Computed values

InGaZnO4 (amorphous), O atom (bonded to 1 Ga and 3 Zn; 3.56 Å from the defect) at an O vacancy (charge +2; the missing O was bonded to 1 In, 1 Ga and 1 Zn; nearest metals In at 2.2 Å, Ga at 2.4 Å, Zn at 2.7 Å, Zn at 2.8 Å and In at 3.2 Å)
functional: r2SCAN
remark: such values missed their lab check; a learned potential made the glass
nuclear quadrupole coupling constant C_Q of ¹⁷O: 3.22 MHz
asymmetry η_Q of the quadrupole coupling tensor: 0.62